Simulation summary

[r²SCAN with independent particles and HSE06's gap, at 589 nm] Zr3O3N2 [Cmcm]: double refraction at 589 nm (if that is longer than the direct-gap wavelength) = 0.189, sub-direct-gap refractive index n(589 nm) = 2.32
[r²SCAN with independent particles and HSE06's gap, at 589 nm] Sr3Al2N4 [Pnna]: double refraction at 589 nm (if that is longer than the direct-gap wavelength) = 0.018, sub-direct-gap refractive index n(589 nm) = 2.28
[r²SCAN+rVV10 with independent particles and HSE06's gap, at 589 nm] Hg3Zn2(PO4)2 [P2_1/c]: double refraction at 589 nm (if that is longer than the direct-gap wavelength) = 0.715, sub-direct-gap refractive index n(589 nm) = 2.20
[r²SCAN+rVV10 with independent particles and HSE06's gap, at 589 nm] Mg2P2Se6 [R-3]: double refraction at 589 nm (if that is longer than the direct-gap wavelength) = 0.414, sub-direct-gap refractive index n(589 nm) = 2.68
[r²SCAN+rVV10 with independent particles and HSE06's gap, at 589 nm] RbBr2Cl [Pmc21]: double refraction at 589 nm (if that is longer than the direct-gap wavelength) = 1.023, sub-direct-gap refractive index n(589 nm) = 2.27
[r²SCAN with independent particles and HSE06's gap, at 589 nm] In2(BF4)F [Pnnm]: double refraction at 589 nm (if that is longer than the direct-gap wavelength) = 0.131, sub-direct-gap refractive index n(589 nm) = 1.90
[r²SCAN with independent particles and HSE06's gap, at 589 nm] B2S3 [R-3c]: double refraction at 589 nm (if that is longer than the direct-gap wavelength) = 0.982, sub-direct-gap refractive index n(589 nm) = 2.52
[r²SCAN+rVV10 with independent particles and HSE06's gap, at 589 nm] Br2ClF [P21/m]: double refraction at 589 nm (if that is longer than the direct-gap wavelength) = 0.994, sub-direct-gap refractive index n(589 nm) = 2.19
[r²SCAN+rVV10 with independent particles and HSE06's gap, at 589 nm] TcO3F [P-42_1m]: double refraction at 589 nm (if that is longer than the direct-gap wavelength) = 0.137, sub-direct-gap refractive index n(589 nm) = 2.37
[r²SCAN with independent particles and HSE06's gap, at 589 nm] CaHfS3 [Pnma]: double refraction at 589 nm (if that is longer than the direct-gap wavelength) = 0.099, sub-direct-gap refractive index n(589 nm) = 3.00
[r²SCAN+rVV10 with independent particles and HSE06's gap, at 589 nm] Sn3F8 [P2_1/c]: double refraction at 589 nm (if that is longer than the direct-gap wavelength) = 0.049, sub-direct-gap refractive index n(589 nm) = 1.76
[r²SCAN+rVV10 with independent particles and HSE06's gap, at 589 nm] Rb2Hg3Sn2F12 [C2/m]: double refraction at 589 nm (if that is longer than the direct-gap wavelength) = 0.529, sub-direct-gap refractive index n(589 nm) = 1.85
[r²SCAN with independent particles and HSE06's gap, at 589 nm] Ge2ON2 [Cmc2_1]: double refraction at 589 nm (if that is longer than the direct-gap wavelength) = 0.096, sub-direct-gap refractive index n(589 nm) = 1.93
[r²SCAN+rVV10 with independent particles and HSE06's gap, at 589 nm] Rb2SnO2 [P2_12_12_1]: double refraction at 589 nm (if that is longer than the direct-gap wavelength) = 0.107, sub-direct-gap refractive index n(589 nm) = 2.02
[r²SCAN+rVV10 with independent particles and HSE06's gap, at 589 nm] Rb4Hg3Sn3F18 [C2/m]: double refraction at 589 nm (if that is longer than the direct-gap wavelength) = 0.395, sub-direct-gap refractive index n(589 nm) = 1.77
[r²SCAN with independent particles and HSE06's gap, at 589 nm] CsCdScSe3 [Cmcm]: double refraction at 589 nm (if that is longer than the direct-gap wavelength) = 0.272, sub-direct-gap refractive index n(589 nm) = 2.56